Compound, Space group, Method, Result
YCd4O10B3, #8, DFT-r2SCAN, calculated density 5.67 g/cm³; formation energy with respect to competing phases 5 meV per atom; cohesion energy 5.32 eV/atom
AlIn2N3, #186, DFT-r2SCAN, magnetic moment 0.00 μB per atom
LiH2PO4·H2O, P1, r2SCAN+D4, calculated density 2.09 g/cm³; formation energy with respect to competing phases 31 meV per atom
Mn2CuPbAgTe4, #42, DFT-r2SCAN, volume per atom 31.3 Å3/atom